## europous bromide (EuBr2) (space group P4/n), temp. 300 K
r2SCAN+rVV10 results
lattice contribution to the thermal conductivity parallel to a: 0.57 W m⁻¹ K⁻¹
b-axis lattice thermal conductivity: 0.57 W m⁻¹ K⁻¹
c-axis phonon thermal conductivity k_ph: 0.50 W m⁻¹ K⁻¹